Calculated properties

1. Cu<sub>4</sub>CrFeSn<sub>2</sub>S<sub>8</sub> (I-4m2): MACE-MPA-0 (machine-learned potential) Hill shear modulus 15.64 GPa, VRH Young's modulus 43.28 GPa, Γ-point frequency of the computational cell's topmost phonon branch 293.1 cm^-1, E<sub>mix</sub> (ref. Cu<sub>2</sub>FeSnS<sub>4</sub> and Cu<sub>2</sub>CrSnS<sub>4</sub>, both P-42m) 4.880 meV atom⁻¹, Poisson's ratio ν<sub>H</sub> in the Hill approximation 0.384, polycrystalline longitudinal sound velocity 4.364 km s⁻¹
2. AuGaS<sub>2</sub> (Ibam): HSE06+D3 Hill shear modulus 14.99 GPa, VRH Young's modulus 37.49 GPa, Poisson's ratio ν<sub>H</sub> in the Hill approximation 0.251
3. Zr<sub>2</sub>Ni<sub>2</sub>In (Cmmm): SevenNet-l3i5 (machine-learned potential) Hill shear modulus 30.59 GPa, VRH Young's modulus 83.54 GPa, Poisson's ratio ν<sub>H</sub> in the Hill approximation 0.366, polycrystalline longitudinal sound velocity 4.332 km s⁻¹, polycrystalline transverse sound velocity 1.993 km s⁻¹, elastic-constant Debye temperature T<sub>D</sub> 255.6 K
4. Hf4AgAu3Cu16 (P-43m): MACE-MPA-0 (machine-learned potential) Hill shear modulus 63.75 GPa, VRH Young's modulus 167.0 GPa, Γ-point frequency of the computational cell's topmost phonon branch 299.9 cm^-1, E<sub>mix</sub> (ref. HfAuCu<sub>4</sub> and HfAgCu<sub>4</sub>, both F-43m) -1.061 meV atom⁻¹, Poisson's ratio ν<sub>H</sub> in the Hill approximation 0.310, polycrystalline longitudinal sound velocity 4.387 km s⁻¹
5. K<sub>4</sub>Cu<sub>2</sub>AsSb (Amm2): DFT-PBEsol Hill shear modulus 9.65 GPa, VRH Young's modulus 25.12 GPa, Poisson's ratio ν<sub>H</sub> in the Hill approximation 0.301, polycrystalline longitudinal sound velocity 3.169 km s⁻¹, polycrystalline transverse sound velocity 1.690 km s⁻¹, elastic-constant Debye temperature T<sub>D</sub> 181.9 K
6. InGa4AlP4Sb2 (Cm): PET-MAD-S 1.6 (machine-learned potential) Hill shear modulus 36.70 GPa, VRH Young's modulus 92.34 GPa, Γ-point frequency of the computational cell's topmost phonon branch 431.9 cm^-1, E<sub>mix</sub> (ref. In<sub>5</sub>AlP<sub>4</sub>Sb<sub>2</sub> and Ga<sub>5</sub>AlP<sub>4</sub>Sb<sub>2</sub>, both Cm) 9.189 meV atom⁻¹, Poisson's ratio ν<sub>H</sub> in the Hill approximation 0.258, hardness (Vickers, empirical estimate) 5.542 GPa
7. Nb4WSi3 (I4/mcm): PET-OMat-S (machine-learned potential) Hill shear modulus 101.1 GPa, VRH Young's modulus 258.9 GPa, C<sub>11</sub> 370.5 GPa, C<sub>12</sub> 129.9 GPa, C<sub>13</sub> 107.2 GPa, C<sub>33</sub> 345.2 GPa
8. Bi<sub>5</sub>Sb<sub>7</sub> (Cm): MACE-MPA-0 (machine-learned potential) Hill shear modulus 12.74 GPa, VRH Young's modulus 33.87 GPa, Poisson's ratio ν<sub>H</sub> in the Hill approximation 0.329, polycrystalline longitudinal sound velocity 2.561 km s⁻¹, polycrystalline transverse sound velocity 1.292 km s⁻¹, elastic-constant Debye temperature T<sub>D</sub> 132.6 K
9. Zn<sub>2</sub>SeTe (I-42d): PET-MAD-S 1.6+D3(BJ) (machine-learned potential) Hill shear modulus 26.98 GPa, VRH Young's modulus 69.60 GPa, C<sub>11</sub> 78.02 GPa, C<sub>12</sub> 43.60 GPa, C<sub>13</sub> 43.84 GPa, C<sub>33</sub> 78.52 GPa
10. Zr4CN2O (Cmmm): SevenNet-0 (machine-learned potential) Hill shear modulus 86.42 GPa, VRH Young's modulus 228.8 GPa, Γ-point frequency of the computational cell's topmost phonon branch 534.1 cm^-1, E<sub>mix</sub> (ref. Zr<sub>4</sub>C<sub>3</sub>O and Zr<sub>4</sub>N<sub>3</sub>O, both Cmmm) -35.08 meV atom⁻¹, Poisson's ratio ν<sub>H</sub> in the Hill approximation 0.324, polycrystalline longitudinal sound velocity 6.891 km s⁻¹
11. MnBeTe<sub>2</sub> (Cm): DFT-PBEsol (remark: not the ground state) Hill shear modulus 19.73 GPa, VRH Young's modulus 52.32 GPa, Γ-point frequency of the computational cell's topmost phonon branch 455.4 cm^-1, max. atomic spin moment m<sub>s</sub> 4.363 Bohr magnetons, Poisson's ratio ν<sub>H</sub> in the Hill approximation 0.326, polycrystalline longitudinal sound velocity 3.865 km s⁻¹
12. W2Ni3IrCo2 (Pm): MACE-MPA-0 (machine-learned potential) Hill shear modulus 123.6 GPa, VRH Young's modulus 322.5 GPa, Γ-point frequency of the computational cell's topmost phonon branch 255.4 cm^-1, E<sub>mix</sub> (ref. WIr<sub>2</sub>Co and WNi<sub>2</sub>Co, both Ama2) -7.055 meV atom⁻¹, Poisson's ratio ν<sub>H</sub> in the Hill approximation 0.305, polycrystalline longitudinal sound velocity 5.542 km s⁻¹
13. In2Ga4PAs5 (P3m1): MACE-MPA-0 (machine-learned potential) Hill shear modulus 27.46 GPa, VRH Young's modulus 71.28 GPa, C<sub>11</sub> 95.97 GPa, C<sub>12</sub> 45.81 GPa, C<sub>13</sub> 29.86 GPa, C<sub>33</sub> 126.0 GPa
14. Hf<sub>3</sub>TiNi<sub>2</sub>Si<sub>4</sub> (Amm2): MACE-MPA-0 (machine-learned potential) Hill shear modulus 84.15 GPa, VRH Young's modulus 214.1 GPa, Γ-point frequency of the computational cell's topmost phonon branch 382.1 cm^-1, E<sub>mix</sub> (ref. Ti<sub>2</sub>NiSi<sub>2</sub> and Hf<sub>2</sub>NiSi<sub>2</sub>, both P4/mbm) -0.556 meV atom⁻¹, Poisson's ratio ν<sub>H</sub> in the Hill approximation 0.272, polycrystalline longitudinal sound velocity 5.494 km s⁻¹
15. Pt<sub>3</sub>Pd<sub>2</sub>Cu (P-3m1): MACE-MPA-0 (machine-learned potential) Hill shear modulus 64.50 GPa, VRH Young's modulus 174.8 GPa, C<sub>11</sub> 330.9 GPa, C<sub>12</sub> 164.5 GPa, C<sub>13</sub> 132.7 GPa, C<sub>33</sub> 300.0 GPa
16. FePt<sub>4</sub>Pd (P4/mmm): MACE-MPA-0 (machine-learned potential) Hill shear modulus 74.10 GPa, VRH Young's modulus 200.7 GPa, C<sub>11</sub> 371.7 GPa, C<sub>12</sub> 126.3 GPa, C<sub>13</sub> 191.4 GPa, C<sub>33</sub> 308.1 GPa
17. Ti<sub>5</sub>Co<sub>4</sub>Al (P4/mmm): MACE-MPA-0 (machine-learned potential) Hill shear modulus 49.34 GPa, VRH Young's modulus 133.7 GPa, C<sub>11</sub> 210.2 GPa, C<sub>12</sub> 104.8 GPa, C<sub>13</sub> 135.2 GPa, C<sub>33</sub> 214.5 GPa
18. Sr2CuO2ClI (I4mm): SevenNet-l3i5 (machine-learned potential) Hill shear modulus 13.23 GPa, VRH Young's modulus 33.37 GPa, C<sub>11</sub> 97.48 GPa, C<sub>12</sub> 41.87 GPa, C<sub>13</sub> 6.99 GPa, C<sub>33</sub> 11.50 GPa
19. K<sub>2</sub>SBrCl<sub>5</sub> (I4mm): PET-MAD-S 1.6+D3(BJ) (machine-learned potential) Hill shear modulus 12.03 GPa, VRH Young's modulus 29.96 GPa, Γ-point frequency of the computational cell's topmost phonon branch 365.8 cm^-1, E<sub>mix</sub> (ref. K<sub>2</sub>SCl<sub>6</sub> and K<sub>2</sub>SBr<sub>6</sub>, both Fm-3m) 4.119 meV atom⁻¹, Poisson's ratio ν<sub>H</sub> in the Hill approximation 0.246, polycrystalline longitudinal sound velocity 3.665 km s⁻¹
20. BaSr<sub>2</sub>Fe<sub>3</sub>O<sub>9</sub> (P-3m1): PET-OMat-S (machine-learned potential) Hill shear modulus 81.67 GPa, VRH Young's modulus 200.3 GPa, Γ-point frequency of the computational cell's topmost phonon branch 492.0 cm^-1, E<sub>mix</sub> (ref. BaFeO<sub>3</sub> and SrFeO<sub>3</sub>, both Pm-3m) 6.195 meV atom⁻¹, Poisson's ratio ν<sub>H</sub> in the Hill approximation 0.226, polycrystalline longitudinal sound velocity 6.406 km s⁻¹
21. Cu<sub>4</sub>Mg<sub>2</sub>SiGeSe<sub>8</sub> (Amm2): PET-OMAD-S+D3(BJ) (machine-learned potential) Hill shear modulus 20.71 GPa, VRH Young's modulus 56.56 GPa, Γ-point frequency of the computational cell's topmost phonon branch 419.0 cm^-1, Poisson's ratio ν<sub>H</sub> in the Hill approximation 0.365, polycrystalline longitudinal sound velocity 4.381 km s⁻¹, polycrystalline transverse sound velocity 2.019 km s⁻¹
22. Fe2Rh3Au3Al4 (I4/mmm): MACE-MPA-0 (machine-learned potential) (remark: doubtful: it relaxed to a cell whose proportions differ from the given one's by over 8%) Hill shear modulus 49.48 GPa, VRH Young's modulus 134.9 GPa, Γ-point frequency of the computational cell's topmost phonon branch 302.7 cm^-1, Poisson's ratio ν<sub>H</sub> in the Hill approximation 0.363, polycrystalline longitudinal sound velocity 4.650 km s⁻¹, polycrystalline transverse sound velocity 2.157 km s⁻¹
23. Sn<sub>3</sub>Pt<sub>2</sub>S<sub>10</sub> (C2/m): SevenNet-0+D3(BJ) (machine-learned potential) Hill shear modulus 15.62 GPa, VRH Young's modulus 39.71 GPa, Poisson's ratio ν<sub>H</sub> in the Hill approximation 0.271
24. In<sub>3</sub>Al<sub>2</sub>AsSb<sub>4</sub> (I-4m2): DFT-PBEsol Hill shear modulus 23.82 GPa, VRH Young's modulus 61.47 GPa, C<sub>11</sub> 85.60 GPa, C<sub>12</sub> 25.47 GPa, C<sub>13</sub> 37.94 GPa, C<sub>33</sub> 66.75 GPa
25. In2Al5P2As5 (R3m): DFT-PBEsol Hill shear modulus 36.47 GPa, VRH Young's modulus 93.31 GPa, C<sub>11</sub> 126.1 GPa, C<sub>12</sub> 45.95 GPa
26. Rb<sub>2</sub>Cs<sub>2</sub>Au<sub>8</sub>As<sub>3</sub>P (C222): PET-OMAD-S (machine-learned potential) (remark: doubtful: it relaxed to a cell whose proportions differ from the given one's by over 8%) Hill shear modulus 4.67 GPa, VRH Young's modulus 13.38 GPa, Γ-point frequency of the computational cell's topmost phonon branch 436.7 cm^-1, E<sub>mix</sub> (ref. RbCsAu<sub>4</sub>P<sub>2</sub> and RbCsAu<sub>4</sub>As<sub>2</sub>, both I-4m2) 2.791 meV atom⁻¹, Poisson's ratio ν<sub>H</sub> in the Hill approximation 0.433, polycrystalline longitudinal sound velocity 2.311 km s⁻¹
27. HgZnCdSSe<sub>2</sub> (P1): Stillinger-Weber (force field) Hill shear modulus 28.31 GPa, VRH Young's modulus 73.68 GPa, E<sub>mix</sub> (ref. HgZn<sub>2</sub>SSe<sub>2</sub> and HgCd<sub>2</sub>SSe<sub>2</sub>, both Cm) 4.964 meV atom⁻¹, Poisson's ratio ν<sub>H</sub> in the Hill approximation 0.301, polycrystalline longitudinal sound velocity 3.987 km s⁻¹, polycrystalline transverse sound velocity 2.126 km s⁻¹
28. Sr<sub>2</sub>RuH<sub>6</sub> (Fm-3m): DFT (LDA) Hill shear modulus 35.01 GPa, VRH Young's modulus 87.21 GPa, C<sub>11</sub> 113.1 GPa, C<sub>12</sub> 29.10 GPa, C<sub>44</sub> 30.99 GPa, Poisson's ratio ν<sub>H</sub> in the Hill approximation 0.245
29. Cs<sub>4</sub>Na<sub>4</sub>Tl<sub>4</sub>BiSb<sub>3</sub> (R3m): PET-MAD-S 1.6 (machine-learned potential) Hill shear modulus 7.17 GPa, VRH Young's modulus 18.39 GPa, C<sub>11</sub> 28.32 GPa, C<sub>12</sub> 16.90 GPa, C<sub>13</sub> 5.52 GPa, C<sub>33</sub> 20.54 GPa
30. strontium pyrophosphate (Sr<sub>2</sub>P<sub>2</sub>O<sub>7</sub>) (C2/m): SevenNet-0+D3(BJ) (machine-learned potential) Hill shear modulus 22.97 GPa, VRH Young's modulus 62.80 GPa, Poisson's ratio ν<sub>H</sub> in the Hill approximation 0.367, polycrystalline longitudinal sound velocity 5.540 km s⁻¹, polycrystalline transverse sound velocity 2.541 km s⁻¹, elastic-constant Debye temperature T<sub>D</sub> 347.1 K
31. Sr<sub>4</sub>O<sub>3</sub> (P-43m): AM05 Hill shear modulus 12.89 GPa, VRH Young's modulus 35.45 GPa, C<sub>11</sub> 53.82 GPa, C<sub>12</sub> 44.15 GPa, C<sub>44</sub> 24.23 GPa, Poisson's ratio ν<sub>H</sub> in the Hill approximation 0.375
32. Mn2Al5Cd7 (C2): PET-OMat-S (machine-learned potential) (remark: doubtful: the cells may differ in a second way, such as a distortion that only some of them made, so their differences needn't come from the stated change) Hill shear modulus 10.80 GPa, VRH Young's modulus 30.37 GPa